First-principles data

a regular Si-Si bond with added 2 F near the interface of SiO2 on Si0.5Ge0.5(001) strained to Si, 1.6 Å into the Si0.5Ge0.5 from interface 1 by HISS (remark: one site in one model; one charge is only metastable; its depth differs with its charge; the same calculation in HSE06 missed its lab check) => transition level above valence band of Si0.5Ge0.5 (+2/0) -0.68 eV, transition level above valence band of Si0.5Ge0.5 (+1/0) -0.86 eV